Relaxed structures from a DFT study of Sb on Ir's site at the 1/2⟨110⟩ 60° dislocation in Ir (Fm-3m)

They can include metastable forms and reference structures, such as a clean host or a free molecule. Learned potentials proposed many of the starting structures, and made any amorphous part.

The defect in the dipole's cell (Ir629Sb), relaxed in PBEsol with the first 417 atoms held:
630
Lattice="41.2196 0 -0.6772 1.2199 26.5685 0.7014 0 0 8.1259" pbc="T T T"
Ir 34.02 0.874 -0.262
Ir 29.19 1.041 -0.292
Ir 24.336 1.26 -0.314
Ir 38.848 0.854 -0.192
Ir 35.643 3.057 -0.193
Ir 30.854 3.17 -0.224
Ir 26.027 3.374 -0.24
Ir 32.51 5.323 -0.163
Ir 27.737 5.492 -0.171
Ir 22.82 5.698 -0.175
Ir 40.429 3.069 -0.131
Ir 37.247 5.254 -0.142
Ir 24.94 7.872 -0.109
Ir 20.484 8.04 -0.073
Ir 26.536 10.019 -0.053
Ir 16.011 7.983 0.024
Ir 21.998 10.23 -0.01
Ir 23.564 12.403 0.025
Ir 17.475 10.246 0.074
Ir 19.005 12.484 0.07
Ir 15.953 14.682 0.139
Ir 20.551 14.695 0.09
Ir 22.118 16.889 0.12
Ir 12.946 10.178 0.213
Ir 14.444 12.432 0.158
Ir 11.351 14.57 0.23
Ir 23.715 19.074 0.159
Ir 25.382 21.24 0.206
Ir 11.497 7.925 0.259
Ir 9.859 12.287 0.304
Ir 27.056 23.379 0.269
Ir 28.732 25.497 0.338
Ir 23.893 25.694 0.313
Ir 8.376 9.992 0.387
Ir 5.27 12.09 0.448
Ir 6.76 14.384 0.36
Ir 2.274 7.549 0.544
Ir 6.922 7.704 0.468
Ir 3.773 9.811 0.503
Ir 2.463 0.949 0.604
Ir 3.997 3.19 0.607
Ir 0.762 5.301 0.563
Ir 5.506 5.436 0.586
Ir 7.292 1.122 0.678
Ir 8.803 3.365 0.669
Ir 10.305 5.602 0.677
Ir 12.145 1.304 0.775
Ir 17.028 1.386 0.948
Ir 13.699 3.519 0.879
Ir 21.9 1.357 1.022
Ir 18.641 3.585 1.041
Ir 36.431 0.846 1.119
Ir 31.609 0.943 1.074
Ir 26.766 1.15 1.052
Ir 33.252 3.097 1.143
Ir 28.447 3.265 1.122
Ir 23.597 3.489 1.104
Ir 15.245 5.711 1.092
Ir 38.034 3.048 1.187
Ir 34.88 5.274 1.2
Ir 39.614 5.263 1.228
Ir 30.131 5.398 1.186
Ir 25.317 5.599 1.183
Ir 20.22 5.746 1.175
Ir 27.206 7.746 1.238
Ir 18.258 8.008 1.315
Ir 22.705 7.995 1.259
Ir 24.265 10.141 1.319
Ir 2.131 25.277 1.271
Ir 19.733 10.259 1.379
Ir 21.284 12.469 1.398
Ir 22.851 14.649 1.43
Ir 5.482 23.209 1.39
Ir 6.988 25.452 1.382
Ir 13.752 7.978 1.495
Ir 15.216 10.219 1.49
Ir 16.726 12.467 1.462
Ir 13.652 14.636 1.533
Ir 18.251 14.704 1.465
Ir 24.428 16.827 1.468
Ir 15.171 16.891 1.512
Ir 19.802 16.921 1.481
Ir 12.038 19.034 1.535
Ir 16.707 19.131 1.51
Ir 21.382 19.122 1.511
Ir 8.789 21.141 1.481
Ir 13.537 21.285 1.504
Ir 18.272 21.353 1.531
Ir 10.291 23.387 1.456
Ir 15.081 23.522 1.514
Ir 11.82 25.629 1.454
Ir 12.154 12.372 1.579
Ir 9.054 14.484 1.645
Ir 10.546 16.768 1.584
Ir 7.398 18.868 1.626
Ir 23.007 21.306 1.554
Ir 24.653 23.467 1.613
Ir 19.867 23.557 1.579
Ir 16.652 25.742 1.564
Ir 21.483 25.749 1.647
Ir 9.222 7.81 1.74
Ir 10.664 10.097 1.656
Ir 7.565 12.187 1.735
Ir 5.95 16.577 1.71
Ir 26.309 25.604 1.682
Ir 6.079 9.893 1.807
Ir 0.049 0.886 1.904
Ir 1.602 3.119 1.934
Ir 3.131 5.362 1.928
Ir 4.603 7.618 1.871
Ir 4.875 1.031 1.997
Ir 6.399 3.274 1.99
Ir 7.892 5.521 1.958
Ir 9.719 1.218 2.072
Ir 11.224 3.461 2.081
Ir 14.583 1.353 2.225
Ir 19.468 1.397 2.347
Ir 16.165 3.555 2.34
Ir 12.782 5.647 2.277
Ir 34.02 0.874 2.447
Ir 29.19 1.041 2.416
Ir 24.336 1.26 2.395
Ir 21.138 3.581 2.435
Ir 38.848 0.854 2.517
Ir 35.643 3.057 2.515
Ir 30.854 3.17 2.485
Ir 26.027 3.374 2.469
Ir 32.51 5.323 2.546
Ir 27.737 5.492 2.538
Ir 17.706 5.741 2.507
Ir 22.82 5.698 2.534
Ir 40.429 3.069 2.577
Ir 37.247 5.254 2.567
Ir 24.94 7.872 2.6
Ir 20.484 8.04 2.636
Ir 16.011 7.983 2.732
Ir 26.536 10.019 2.656
Ir 21.998 10.23 2.698
Ir 23.564 12.403 2.733
Ir 4.559 25.355 2.693
Ir 17.475 10.246 2.783
Ir 19.005 12.484 2.778
Ir 15.953 14.682 2.848
Ir 20.551 14.695 2.799
Ir 17.486 16.921 2.847
Ir 22.118 16.889 2.828
Ir 6.395 21.055 2.807
Ir 11.166 21.22 2.848
Ir 7.888 23.301 2.78
Ir 12.688 23.464 2.837
Ir 9.407 25.544 2.772
Ir 12.946 10.178 2.922
Ir 14.444 12.432 2.867
Ir 11.351 14.57 2.938
Ir 12.857 16.839 2.896
Ir 9.711 18.96 2.923
Ir 14.371 19.093 2.871
Ir 19.045 19.142 2.863
Ir 23.715 19.074 2.867
Ir 25.382 21.24 2.915
Ir 15.905 21.333 2.87
Ir 20.639 21.343 2.898
Ir 17.475 23.554 2.904
Ir 14.233 25.7 2.857
Ir 11.497 7.925 2.968
Ir 9.859 12.287 3.013
Ir 8.244 16.68 2.993
Ir 27.056 23.379 2.977
Ir 22.258 23.529 2.953
Ir 28.732 25.497 3.046
Ir 23.893 25.694 3.022
Ir 19.07 25.762 2.969
Ir 8.376 9.992 3.096
Ir 6.76 14.384 3.069
Ir 6.922 7.704 3.177
Ir 3.773 9.811 3.212
Ir 5.27 12.09 3.156
Ir 2.463 0.949 3.312
Ir 3.997 3.19 3.316
Ir 0.762 5.301 3.272
Ir 5.506 5.436 3.295
Ir 2.274 7.549 3.253
Ir 7.292 1.122 3.386
Ir 8.803 3.365 3.377
Ir 10.305 5.602 3.386
Ir 12.145 1.304 3.484
Ir 13.699 3.519 3.587
Ir 17.028 1.386 3.657
Ir 21.9 1.357 3.731
Ir 18.641 3.585 3.749
Ir 36.431 0.846 3.828
Ir 31.609 0.943 3.783
Ir 26.766 1.15 3.761
Ir 28.447 3.265 3.831
Ir 23.597 3.489 3.813
Ir 15.245 5.711 3.801
Ir 38.034 3.048 3.895
Ir 33.252 3.097 3.852
Ir 34.88 5.274 3.908
Ir 39.614 5.263 3.937
Ir 30.131 5.398 3.894
Ir 25.317 5.599 3.892
Ir 20.22 5.746 3.883
Ir 27.206 7.746 3.947
Ir 18.258 8.008 4.023
Ir 22.705 7.995 3.968
Ir 24.265 10.141 4.028
Ir 2.131 25.277 3.98
Ir 19.733 10.259 4.088
Ir 21.284 12.469 4.106
Ir 22.851 14.649 4.139
Ir 5.482 23.209 4.098
Ir 6.988 25.452 4.091
Ir 13.752 7.978 4.203
Ir 15.216 10.219 4.199
Ir 16.726 12.467 4.17
Ir 13.652 14.636 4.241
Ir 18.251 14.704 4.174
Ir 24.428 16.827 4.177
Ir 15.171 16.891 4.221
Ir 19.802 16.921 4.19
Ir 12.038 19.034 4.244
Ir 16.707 19.132 4.218
Ir 21.382 19.122 4.219
Ir 8.789 21.141 4.19
Ir 13.537 21.285 4.213
Ir 18.272 21.353 4.239
Ir 10.291 23.387 4.164
Ir 15.081 23.522 4.222
Ir 11.82 25.629 4.163
Ir 12.154 12.372 4.288
Ir 10.546 16.768 4.292
Ir 7.398 18.868 4.335
Ir 23.007 21.306 4.263
Ir 24.653 23.467 4.322
Ir 19.867 23.557 4.287
Ir 16.652 25.742 4.273
Ir 9.222 7.81 4.449
Ir 10.664 10.097 4.365
Ir 7.565 12.187 4.444
Ir 9.054 14.484 4.353
Ir 5.95 16.577 4.419
Ir 26.309 25.604 4.39
Ir 21.483 25.749 4.355
Ir 6.079 9.893 4.516
Ir 0.049 0.886 4.613
Ir 1.602 3.119 4.642
Ir 3.131 5.362 4.637
Ir 4.603 7.618 4.579
Ir 4.875 1.031 4.705
Ir 6.399 3.274 4.699
Ir 7.892 5.521 4.667
Ir 9.719 1.218 4.78
Ir 11.224 3.461 4.79
Ir 14.583 1.353 4.933
Ir 16.165 3.555 5.048
Ir 12.782 5.647 4.985
Ir 29.19 1.041 5.125
Ir 24.336 1.26 5.103
Ir 19.468 1.397 5.056
Ir 21.138 3.581 5.144
Ir 34.02 0.874 5.156
Ir 38.848 0.854 5.226
Ir 35.643 3.057 5.224
Ir 30.854 3.17 5.194
Ir 26.027 3.374 5.178
Ir 27.737 5.492 5.246
Ir 17.706 5.741 5.216
Ir 22.82 5.698 5.243
Ir 40.429 3.069 5.286
Ir 32.51 5.323 5.254
Ir 37.247 5.254 5.275
Ir 24.94 7.872 5.308
Ir 20.484 8.04 5.344
Ir 16.011 7.983 5.441
Ir 26.536 10.019 5.365
Ir 21.998 10.23 5.407
Ir 23.564 12.403 5.442
Ir 4.559 25.355 5.402
Ir 17.475 10.246 5.492
Ir 19.005 12.484 5.487
Ir 20.551 14.695 5.508
Ir 22.118 16.889 5.537
Ir 6.395 21.055 5.516
Ir 7.888 23.301 5.489
Ir 12.688 23.464 5.546
Ir 9.407 25.544 5.481
Ir 12.946 10.178 5.63
Ir 14.444 12.432 5.576
Ir 11.351 14.57 5.647
Ir 15.953 14.682 5.556
Ir 12.857 16.839 5.605
Ir 17.486 16.921 5.556
Ir 9.711 18.96 5.631
Ir 14.371 19.093 5.58
Ir 19.045 19.142 5.572
Ir 23.715 19.074 5.576
Ir 11.166 21.22 5.557
Ir 25.382 21.24 5.623
Ir 15.905 21.333 5.579
Ir 20.639 21.343 5.607
Ir 17.475 23.554 5.613
Ir 14.233 25.7 5.565
Ir 11.497 7.925 5.676
Ir 9.859 12.287 5.722
Ir 8.244 16.68 5.702
Ir 27.056 23.379 5.686
Ir 22.258 23.529 5.662
Ir 23.893 25.694 5.73
Ir 19.07 25.762 5.678
Ir 8.376 9.992 5.804
Ir 6.76 14.384 5.778
Ir 28.732 25.497 5.755
Ir 6.922 7.704 5.885
Ir 3.773 9.811 5.921
Ir 5.27 12.09 5.865
Ir 2.463 0.949 6.021
Ir 3.997 3.19 6.024
Ir 0.762 5.301 5.981
Ir 5.506 5.436 6.003
Ir 2.274 7.549 5.961
Ir 7.292 1.122 6.095
Ir 8.803 3.365 6.086
Ir 10.305 5.602 6.094
Ir 12.145 1.304 6.192
Ir 13.699 3.519 6.296
Ir 17.028 1.386 6.366
Ir 21.9 1.357 6.439
Ir 36.431 0.846 6.537
Ir 31.609 0.943 6.492
Ir 26.766 1.15 6.47
Ir 28.447 3.265 6.539
Ir 23.597 3.489 6.521
Ir 18.641 3.585 6.458
Ir 15.245 5.711 6.509
Ir 38.034 3.048 6.604
Ir 33.252 3.097 6.561
Ir 34.88 5.274 6.617
Ir 39.614 5.263 6.645
Ir 30.131 5.398 6.603
Ir 25.317 5.599 6.6
Ir 20.22 5.746 6.592
Ir 27.206 7.746 6.655
Ir 18.258 8.008 6.732
Ir 22.705 7.995 6.677
Ir 24.265 10.141 6.737
Ir 2.131 25.277 6.689
Ir 19.733 10.259 6.796
Ir 21.284 12.469 6.815
Ir 22.851 14.649 6.848
Ir 5.482 23.209 6.807
Ir 6.988 25.452 6.799
Ir 13.752 7.978 6.912
Ir 15.216 10.219 6.908
Ir 16.726 12.467 6.879
Ir 18.251 14.704 6.882
Ir 24.428 16.827 6.886
Ir 15.171 16.891 6.929
Ir 19.802 16.921 6.899
Ir 16.707 19.132 6.927
Ir 21.382 19.122 6.928
Ir 8.789 21.141 6.899
Ir 13.537 21.285 6.922
Ir 18.272 21.353 6.948
Ir 10.291 23.387 6.873
Ir 15.081 23.522 6.931
Ir 11.82 25.629 6.871
Ir 12.154 12.372 6.997
Ir 13.652 14.636 6.95
Ir 10.546 16.768 7.001
Ir 7.398 18.868 7.043
Ir 12.038 19.034 6.952
Ir 23.007 21.306 6.971
Ir 24.653 23.467 7.03
Ir 19.867 23.557 6.996
Ir 16.652 25.742 6.982
Ir 10.664 10.097 7.074
Ir 9.054 14.484 7.062
Ir 5.95 16.577 7.128
Ir 26.309 25.604 7.099
Ir 21.483 25.749 7.064
Ir 9.222 7.81 7.158
Ir 6.079 9.893 7.224
Ir 7.565 12.187 7.153
Ir 0.049 0.886 7.322
Ir 3.131 5.362 7.346
Ir 4.603 7.618 7.288
Ir 4.875 1.031 7.414
Ir 1.602 3.119 7.351
Ir 6.399 3.274 7.407
Ir 7.892 5.521 7.376
Ir 9.719 1.218 7.489
Ir 11.224 3.461 7.498
Ir 14.583 1.353 7.642
Ir 12.782 5.647 7.694
Ir 19.468 1.397 7.765
Ir 16.165 3.555 7.757
Ir 21.138 3.581 7.852
Ir 17.706 5.741 7.925
Ir 4.559 25.355 8.11
Ir 6.395 21.055 8.225
Ir 7.888 23.301 8.198
Ir 9.407 25.544 8.19
Ir 12.857 16.839 8.313
Ir 17.486 16.921 8.265
Ir 9.711 18.96 8.34
Ir 14.371 19.093 8.289
Ir 19.045 19.142 8.28
Ir 11.166 21.22 8.266
Ir 15.905 21.333 8.287
Ir 20.639 21.343 8.316
Ir 12.688 23.464 8.254
Ir 17.475 23.554 8.321
Ir 14.233 25.7 8.274
Ir 8.244 16.68 8.411
Ir 22.258 23.529 8.371
Ir 19.07 25.762 8.387
Ir 34.147 7.497 -0.12
Ir 38.823 7.466 -0.116
Ir 29.502 7.64 -0.12
Ir 35.733 9.69 -0.087
Ir 40.367 9.701 -0.113
Ir 31.114 9.81 -0.074
Ir 37.292 11.893 -0.069
Ir 38.819 14.136 -0.059
Ir 40.343 16.381 -0.079
Ir 41.806 18.629 -0.055
Ir 32.685 11.963 -0.037
Ir 28.116 12.179 -0.008
Ir 34.251 14.116 -0.004
Ir 29.704 14.346 0.034
Sb 35.819 16.377 0.024
Ir 25.144 14.57 0.064
Ir 31.276 16.503 0.084
Ir 26.724 16.739 0.108
Ir 32.848 18.64 0.144
Ir 37.328 18.659 0.106
Ir 28.333 18.902 0.159
Ir 35.247 20.898 0.222
Ir 30.181 21.046 0.212
Ir 40.244 20.887 0.269
Ir 36.843 23.033 0.344
Ir 31.899 23.156 0.288
Ir 3.664 16.476 0.445
Ir 38.47 25.22 0.428
Ir 33.595 25.284 0.366
Ir 2.172 14.21 0.514
Ir 41.784 23.076 0.464
Ir 0.671 11.952 0.55
Ir 36.484 7.467 1.237
Ir 41.159 7.495 1.233
Ir 31.816 7.554 1.233
Ir 33.419 9.728 1.276
Ir 38.053 9.675 1.254
Ir 28.817 9.902 1.288
Ir 34.99 11.913 1.307
Ir 39.59 11.914 1.26
Ir 30.398 12.07 1.333
Ir 36.548 14.091 1.337
Ir 41.102 14.161 1.251
Ir 38.094 16.363 1.341
Ir 3.972 20.986 1.341
Ir 25.84 12.298 1.362
Ir 31.98 14.232 1.373
Ir 27.427 14.463 1.404
Ir 33.524 16.409 1.438
Ir 39.555 18.623 1.402
Ir 29.003 16.628 1.451
Ir 35.048 18.655 1.519
Ir 30.604 18.78 1.51
Ir 26.032 19 1.514
Ir 32.653 20.936 1.57
Ir 37.781 20.878 1.597
Ir 27.771 21.152 1.566
Ir 29.473 23.273 1.632
Ir 39.326 23.048 1.742
Ir 34.342 23.06 1.661
Ir 36.029 25.224 1.745
Ir 31.161 25.385 1.704
Ir 4.466 14.286 1.793
Ir 40.913 25.245 1.846
Ir 1.462 9.746 1.894
Ir 2.972 12.011 1.859
Ir 1.39 16.41 1.882
Ir 2.84 18.654 1.852
Ir 1.48 20.937 2.419
Ir 34.147 7.497 2.589
Ir 38.823 7.466 2.594
Ir 29.501 7.64 2.589
Ir 35.733 9.684 2.621
Ir 40.368 9.699 2.595
Ir 31.112 9.807 2.635
Ir 37.296 11.883 2.643
Ir 40.349 16.379 2.629
Ir 32.691 11.978 2.672
Ir 28.116 12.179 2.7
Ir 38.824 14.132 2.652
Ir 34.263 14.157 2.708
Ir 29.703 14.344 2.742
Ir 41.809 18.634 2.655
Ir 3.047 23.115 2.666
Ir 25.144 14.569 2.772
Ir 35.811 16.366 2.758
Ir 31.265 16.507 2.799
Ir 26.723 16.739 2.818
Ir 37.301 18.588 2.794
Ir 32.834 18.643 2.864
Ir 28.33 18.901 2.867
Ir 35.265 20.914 2.945
Ir 30.182 21.047 2.921
Ir 40.242 20.883 2.981
Ir 31.899 23.156 2.997
Ir 5.107 18.754 3.079
Ir 36.854 23.041 3.055
Ir 38.471 25.222 3.136
Ir 33.594 25.285 3.075
Ir 2.174 14.211 3.221
Ir 3.664 16.476 3.154
Ir 41.782 23.074 3.173
Ir 0.672 11.951 3.257
Ir 36.485 7.464 3.946
Ir 41.16 7.496 3.942
Ir 31.818 7.556 3.942
Ir 33.419 9.734 3.983
Ir 38.05 9.685 3.964
Ir 28.817 9.903 3.997
Ir 34.992 11.92 4.012
Ir 39.596 11.913 3.968
Ir 30.399 12.071 4.041
Ir 36.545 14.122 4.036
Ir 41.107 14.153 3.957
Ir 38.083 16.358 4.042
Ir 25.839 12.299 4.071
Ir 31.981 14.237 4.082
Ir 27.426 14.465 4.113
Ir 33.548 16.407 4.124
Ir 39.546 18.616 4.107
Ir 3.972 20.984 4.051
Ir 29.014 16.627 4.162
Ir 35.07 18.607 4.191
Ir 30.6 18.785 4.221
Ir 26.033 19.002 4.223
Ir 32.672 20.942 4.279
Ir 37.774 20.868 4.296
Ir 27.772 21.152 4.274
Ir 29.473 23.272 4.341
Ir 39.323 23.047 4.449
Ir 34.35 23.062 4.368
Ir 31.16 25.385 4.413
Ir 4.466 14.286 4.501
Ir 36.029 25.227 4.454
Ir 1.462 9.747 4.602
Ir 2.972 12.011 4.567
Ir 1.379 16.411 4.594
Ir 2.843 18.651 4.559
Ir 40.91 25.244 4.554
Ir 1.481 20.936 5.127
Ir 34.148 7.497 5.298
Ir 38.822 7.467 5.299
Ir 29.501 7.639 5.297
Ir 35.733 9.685 5.33
Ir 40.368 9.7 5.304
Ir 31.112 9.806 5.343
Ir 37.298 11.877 5.336
Ir 40.354 16.376 5.329
Ir 32.691 11.978 5.383
Ir 28.115 12.179 5.409
Ir 38.829 14.128 5.35
Ir 34.263 14.157 5.417
Ir 35.822 16.355 5.415
Ir 41.804 18.633 5.365
Ir 3.048 23.115 5.374
Ir 29.702 14.343 5.452
Ir 25.144 14.57 5.481
Ir 31.27 16.506 5.5
Ir 26.723 16.738 5.523
Ir 37.299 18.592 5.524
Ir 32.843 18.642 5.557
Ir 28.33 18.901 5.578
Ir 35.255 20.912 5.639
Ir 30.182 21.046 5.63
Ir 40.243 20.886 5.688
Ir 31.9 23.156 5.705
Ir 5.106 18.754 5.788
Ir 36.845 23.041 5.758
Ir 38.467 25.221 5.846
Ir 33.594 25.285 5.784
Ir 2.174 14.21 5.931
Ir 3.664 16.475 5.86
Ir 41.784 23.075 5.881
Ir 0.672 11.951 5.969
Ir 36.484 7.466 6.655
Ir 41.159 7.496 6.651
Ir 31.816 7.554 6.651
Ir 33.419 9.729 6.689
Ir 38.052 9.675 6.676
Ir 28.817 9.902 6.706
Ir 34.991 11.913 6.718
Ir 39.59 11.913 6.679
Ir 30.397 12.07 6.748
Ir 36.558 14.074 6.714
Ir 41.102 14.161 6.669
Ir 38.104 16.353 6.725
Ir 25.84 12.298 6.779
Ir 31.98 14.23 6.79
Ir 27.427 14.463 6.822
Ir 33.53 16.399 6.824
Ir 39.55 18.621 6.814
Ir 3.972 20.985 6.759
Ir 29.003 16.629 6.871
Ir 35.062 18.638 6.898
Ir 30.607 18.78 6.926
Ir 26.032 19 6.932
Ir 32.658 20.938 6.987
Ir 37.779 20.888 6.991
Ir 27.772 21.152 6.982
Ir 29.473 23.273 7.049
Ir 34.342 23.061 7.081
Ir 31.16 25.385 7.122
Ir 4.466 14.287 7.211
Ir 39.329 23.05 7.16
Ir 36.028 25.224 7.163
Ir 1.461 9.746 7.311
Ir 2.972 12.011 7.276
Ir 1.389 16.411 7.302
Ir 2.84 18.653 7.268
Ir 40.913 25.245 7.263
Ir 1.482 20.936 7.837
Ir 3.048 23.116 8.083
Ir 5.106 18.754 8.497
